Relaxed structures from a DFT study of a Si dangling bond (backed by three N) near the interface of Si3N4 on the polar faces of Al0.25Ga0.75N

They can include metastable forms and reference structures, such as a clean host or a free molecule. Learned potentials proposed many of the starting structures, and made any amorphous part.

A reaction's end (Al20Ga55H23N146Si50), relaxed in HSE06:
294
Lattice="11.4786 0 0 -0.4415 11.4701 0 -0.3003 -0.2072 23.7841" pbc="T T T"
H 7.307 10.304 0.018
N 10.2 1.203 0.47
N 0.043 6.633 0.528
N 9.177 4.409 0.674
N 6.994 1.979 0.798
N 3.834 2.715 0.828
N 0.755 3.525 0.832
N 6.094 5.024 0.766
N 10.566 9.683 0.827
N 4.307 11.074 0.765
N 8.311 7.373 0.92
N 5.257 8.041 0.935
N 2.124 8.902 0.855
N 1.639 0.417 0.956
N 3.104 5.805 0.976
N 7.476 10.419 1.005
Ga 8.746 2.498 1.24
Ga 10.145 7.859 1.332
Al 9.255 10.971 1.318
Ga 6.542 0.272 1.418
Ga 3.366 0.893 1.432
Al 0.408 1.68 1.352
Ga 5.69 3.189 1.396
Ga 10.955 4.873 1.39
Ga 7.838 5.574 1.441
Ga 1.788 7.052 1.379
Al 0.841 10.192 1.427
Ga 2.581 4.091 1.459
Al 4.771 6.266 1.465
Ga 3.906 9.328 1.497
Ga 6.997 8.631 1.552
N 8.795 2.515 3.25
N 9.23 10.938 3.235
N 0.36 1.757 3.269
N 10.967 4.847 3.304
N 10.106 7.841 3.292
N 0.863 10.077 3.332
N 6.53 0.203 3.367
N 3.497 0.954 3.379
N 5.664 3.32 3.355
N 2.577 4.052 3.405
N 7.829 5.547 3.365
N 4.83 6.326 3.381
N 1.734 7.112 3.373
N 3.9 9.321 3.422
N 6.954 8.613 3.458
Ga 1.689 0.448 3.914
Ga 10.101 1.243 3.939
Ga 7.001 2.011 3.924
Ga 9.206 4.286 3.948
Al 3.043 5.827 3.919
Ga 10.549 9.647 3.931
Ga 3.906 2.753 3.987
Ga 0.804 3.52 3.963
Al 6.093 5.053 3.976
Ga -0.032 6.607 3.992
Ga 8.335 7.34 3.979
Al 5.219 8.078 4.015
Al 2.141 8.854 3.998
Ga 7.457 10.436 3.97
Ga 4.348 11.143 4.033
N 3.001 5.841 5.847
N 1.696 0.46 5.888
N 10.099 1.226 5.891
N 6.99 1.956 5.897
N 3.897 2.749 5.928
N 0.776 3.543 5.917
N 9.254 4.298 5.898
N 6.11 5.04 5.86
N -0.03 6.557 5.941
N 8.338 7.358 5.914
N 5.194 8.128 5.894
N 2.166 8.851 5.898
N 10.537 9.65 5.881
N 7.425 10.455 5.921
N 4.371 11.129 5.984
Al 6.55 0.212 6.53
Ga 8.763 2.497 6.509
Ga 5.67 3.256 6.531
Ga 2.571 4.05 6.519
Al 10.984 4.8 6.521
Ga 7.876 5.556 6.496
Ga 4.775 6.318 6.513
Al 1.724 7.092 6.489
Ga 10.115 7.872 6.533
Ga 6.978 8.643 6.503
Al 3.896 9.363 6.521
Ga 0.833 10.146 6.545
Ga 9.213 10.916 6.542
Ga 3.455 0.963 6.561
Ga 0.387 1.736 6.554
N 6.538 0.214 8.434
N 10.992 4.788 8.417
N 7.828 5.551 8.431
N 1.727 7.093 8.379
N 6.947 8.624 8.447
N 3.923 9.327 8.411
N 3.424 0.999 8.523
N 0.418 1.699 8.524
N 8.758 2.5 8.451
N 5.632 3.281 8.488
N 2.612 4.005 8.479
N 4.827 6.313 8.472
N 10.107 7.909 8.473
N 0.847 10.189 8.517
N 9.212 10.913 8.493
Ga 9.2 4.308 9.026
Al 6.107 5.031 9.048
Ga -0.038 6.6 9.023
Ga 8.314 7.357 9.013
Al 5.223 8.087 9.025
Ga 10.089 1.234 9.105
Ga 6.982 1.997 9.089
Al 3.898 2.756 9.1
Ga 0.844 3.514 9.127
Ga 3.022 5.813 9.087
Ga 2.155 8.855 9.106
Ga 7.428 10.407 9.082
Ga 4.311 11.132 9.061
Al 1.718 0.452 9.164
Ga 10.56 9.692 9.188
N 9.195 4.311 10.949
N 6.127 4.998 10.941
N -0.019 6.639 10.946
N 8.341 7.378 10.921
N 5.21 8.082 10.913
N 10.068 1.293 11.049
N 3.902 2.763 10.999
N 2.963 5.84 11.034
N 7.43 10.409 11.046
N 4.265 11.044 11.001
N 1.686 0.45 11.086
N 7.037 1.978 11.059
N 0.819 3.495 11.124
N 2.176 8.804 11.073
N 10.556 9.752 11.206
Ga 10.967 4.863 11.522
Ga 6.464 0.166 11.589
Al 0.353 1.706 11.642
Al 8.786 2.577 11.573
Ga 5.668 3.227 11.625
Ga 7.86 5.617 11.578
Ga 4.781 6.269 11.553
Ga 10.096 7.897 11.599
Ga 6.981 8.593 11.56
Al 3.925 9.262 11.597
Ga 3.475 0.964 11.7
Al 1.667 7.07 11.672
Ga 2.603 4.056 11.778
Ga 9.13 11.025 11.751
Ga 0.941 10.115 11.862
H 0.236 1.506 13.221
H 3.708 1.12 13.283
N 6.094 0.024 13.422
N 8.941 2.944 13.379
N 10.794 5.197 13.449
N 6.972 8.273 13.447
N 8.074 5.765 13.492
N 5.006 6.101 13.451
N 1.384 7.156 13.544
N 9.983 7.81 13.49
N 4.051 8.685 13.549
N 5.569 3.138 13.729
N 2.946 4.278 13.655
N 9.018 0.004 13.804
N 1.569 9.832 13.81
H 6.538 3.393 13.944
H -0.021 4.533 13.873
Si 9.15 4.563 13.925
H 4.258 9.618 13.94
Si 8.388 7.407 14.002
Si 5.482 7.611 14.037
Si -0.223 6.839 14.109
Si 4.545 4.651 14.212
H 0.448 2.649 14.302
Si 2.376 8.347 14.309
H 9.315 10.983 14.357
Si 5.608 1.353 14.451
Si 6.953 11.195 14.485
Si 8.84 1.726 14.563
N 0.552 3.39 15.005
N 7.261 1.391 15.147
Si 2.171 3.907 15.121
Si 0.896 10.607 15.105
N 1.526 0.807 15.377
N 10.671 10.656 15.525
N 9.201 4.316 15.591
N 3.366 2.746 15.703
N 5.682 7.657 15.748
N 8.456 7.855 15.708
N 4.658 0.478 15.766
N 10.099 1.839 15.762
N 6.583 10.182 15.783
N 4.694 4.84 15.943
N -0.396 6.789 15.86
Si 10.614 3.46 16.02
N 2.802 8.05 16
Si -0.097 0.812 16.131
Si 3.023 1.186 16.14
H 9.038 5.106 16.199
N 1.938 5.255 16.249
Si 7.028 8.592 16.284
Si 9.797 7.583 16.742
Si 4.366 7.935 16.74
N 1.278 10.024 16.743
Si 4.529 3.35 16.838
Si 5.265 10.871 16.771
H 6.409 2.061 16.919
Si 0.481 5.753 16.999
Si 3.431 5.399 17.051
Si -0.372 10.202 17.144
Si 2.503 9.165 17.438
N 4.236 9.581 17.37
N 11.061 4.217 17.462
N 5.685 2.366 17.574
H 6.801 6.055 17.694
N 2.589 1.363 17.786
N 10.29 8.919 17.78
N -0.148 0.317 17.855
N 9.392 6.434 17.937
N 4.046 6.708 17.944
N 6.839 0.127 18.026
N 7.076 8.774 18
N 3.491 4.011 18.056
H 2.027 0.629 18.187
N 0.589 6.753 18.428
H 8.742 2.146 18.519
Si 7.922 5.997 18.646
Si 7.363 10.367 18.723
Si 2.67 2.737 18.794
Si 10.056 3.896 18.9
Si 5.901 1.288 19.003
N 9.647 2.214 18.973
N 8.35 4.434 19.194
Si 10.559 6.519 19.222
N 2.102 8.848 19.175
Si 10.361 0.69 19.27
N 8.971 10.679 19.347
Si 10.099 9.303 19.479
Si 6.496 8.131 19.561
Si 4.266 6.285 19.662
N 4.977 -0.053 19.803
N 1.293 3.036 19.819
Si 1.591 7.268 19.771
N 10.925 4.984 19.926
N 3.805 2.304 19.983
N 5.417 4.913 20.024
N 2.549 5.861 20.102
N 7.489 6.865 20.097
N 4.888 7.935 20.107
N 6.39 2.491 20.219
N 9.883 7.781 20.161
N 6.636 9.76 20.163
Si 7.102 4.058 20.291
N 2.134 0.325 20.353
N -0.031 9.894 20.427
Si 1.713 10.069 20.412
Si 1.119 4.664 20.458
Si 4.889 3.375 20.609
Si 4.783 9.753 20.64
Si 3.767 0.737 20.65
Si 1.125 1.606 20.9
H -0.389 10.706 20.944
N 10.987 0.939 20.994
Si 8.683 7.378 21.315
H 0.132 8.221 21.327
N 0.677 7.362 21.378
N 3.139 9.903 21.503
Si 7.258 10.095 21.762
N 8.373 0.278 22.018
N 7.351 4.314 22.03
N 0.773 4.834 22.175
N 9.54 6.032 22.209
N 8.192 8.744 22.173
N 5.528 10.153 22.245
H 7.569 0.827 22.339
N 4.066 0.944 22.328
N 4.509 3.65 22.268
H 3.393 7.527 22.33
Si 9.812 1.256 22.373
N 1.668 2.302 22.389
N 10.112 3.036 22.38
H 5.503 6.137 22.391
Si -0.173 6.242 22.484
Si 8.959 4.405 22.684
H 3.241 6.887 22.684
Si 5.773 4.746 22.794
Si 4.051 10.832 22.799
Si 3.422 2.416 22.891
Si 0.37 3.353 22.891
H 1.892 8.681 23.62
H 10.222 9.46 23.59
H 7.954 7.33 23.695
H 4.979 7.875 23.7
